PET-OMat-S (machine-learned potential) predicts that Ir3Ti5 in Im-3m, cubic (remark: without LO-TO splitting) has a highest zone-center phonon frequency of 286 cm-1.
r2SCAN meta-GGA predicts that Pb3Co2Y3 in C2/m, monoclinic has a density of 8.915 g/cm³, a mean distance to the nearest neighbour of 2.785 Å, a lattice constant a of 17.21 Å, a lattice constant b of 4.330 Å, a lattice constant c of 5.112 Å and a β of the conventional cell of 100.2 °.
RS-DDH gives C4H9NO4Te in Pc, monoclinic a theoretical band gap of 6.0 eV.
r2SCAN meta-GGA gives SnAuYS3 in Cmcm, orthorhombic (+0.75% (001) biaxial strain) a volume of 25 Å³/atom.
DFT (PBEsol) gives NiPt2Nb in I4/mmm, tetragonal an elastic Debye temperature of 377.8 K.
OFR2 gives Al5CuAgCo in P3m1, trigonal a volume of 15 Å³/atom.
DFT (PBEsol) predicts that VAg3F7 in Cm, monoclinic (lattice parameters set to Ag3MnF7 values) has a largest spin moment on one atom of 0.834 μB.
DFT (PBEsol) gives Zr2BN in Cmcm, orthorhombic a density of states within about 0.2 eV of the Fermi level of 0.283 states/eV per atom, a shear modulus (Hill average) of 132.8 GPa, a Young's modulus (Hill average) of 330.7 GPa, a Poisson's ratio (Hill average) of 0.245, a longitudinal speed of sound in a polycrystal of 7.589 km/s and a transverse speed of sound in a polycrystal of 4.408 km/s.
PBEsol+DMFT gives IrRh6In in P4/mmm a largest lasting moment of a d shell in the paramagnet of 0.120 μB, a largest instantaneous moment of a d shell of 1.315 μB and a mass enhancement of the quasiparticles of 1.169.
r2SCAN meta-GGA gives gamma-MoC in P-6m2, hexagonal ([0001]–[11-20] shear strain: +5.4%) a density of states within about 0.2 eV of the Fermi level of 0.206 states/eV per atom, a mean Fermi velocity of 5.725 10⁵ m/s, an energy relative to the unstrained cell of 24.79 meV/atom and a shear stress of 14.10 GPa.
HSE06 hybrid DFT predicts that SnAgNi2 in Ama2, orthorhombic (at 4 gigapascals) has a density of states within about 0.2 eV of the Fermi level of 0.396 states/eV per atom.
r2SCAN+SOC predicts that Fe5Si in C2/m (spins ferromagnetic) has a density of states within about 0.2 eV of the Fermi level of 0.535 states/eV per atom, a largest spin moment on one atom of 2.707 μB and a largest orbital moment on one atom, in size of 0.058 μB.
r2SCAN+D4 gives C34H24S2 in C2/c a formation energy of 0.0 eV/atom.
DFT (PBEsol) gives GaSc4N5 in I4/m, tetragonal a hole mass (harmonic mean over directions) of 0.384 m_e.
SevenNet-l3i5 (machine-learned potential) gives HoNaRb2F6 in I4/m, tetragonal a volume of 18 Å³/atom.
r2SCAN meta-GGA predicts that Ga5Cu3Ru in I-4m2, tetragonal (at 10 gigapascals) has a lattice constant a of 3.827 Å, a lattice constant c of 17.70 Å, a density of 8.205 g/cm³, a mean distance to the nearest neighbour of 2.369 Å, a shortest distance from Ga to its first shell of neighbours of 2.336 Å and a longest distance from Ga to its first shell of neighbours of 3.034 Å.